{"formula": "Ca3Al3N5", "sg": "P-1", "xc": "Boltzmann equation in r2SCAN", "wave-like tunneling fraction of the lattice thermal conductivity at 300 K from the Boltzmann transport equation with r2SCAN [%]": 10.59, "max/min LTC anisotropy at 300 K (DFT-r2SCAN + BTE)": 1.40, "κ_lat along the lowest-conductivity axis (T = 300 K, BTE, r²SCAN) [W/m·K]": 4.69, "⟨Γ/ω⟩ (phonon BTE, r2SCAN, 300 K) [%]": 1.61, "average lattice thermal conductivity at 300 K (r2SCAN) [W/m·K]": 5.4}